Q: What does GGA-PBE give for the (100) surface of GeSc2Te4 (I-4m2) (8.9 Å film)?
A: The surface energy σ is 0.25 J m⁻².

Q: What does HSE06@PBE give for the (0 0 1) surface of scheelite WSrO4 (5.9 Å thick layer)?
A: The VBM depth below vacuum is 8.25 eV.